Calculated properties

1. Si(110), with one F on each top Si atom, etch step (*Si)(*SiF)2SiF + H2O(g) → (*Si)(*SiF)2Si(OH) + HF(g) (H2O replacing F), 1.25 nm² cell: HSE06-D3(BJ)//r²SCAN+rVV10 with a CCSD(T) cluster correction (remark: not checked against measurements; includes a rearrangement after desorption) desorption energy of the gas-phase product -0.33 eV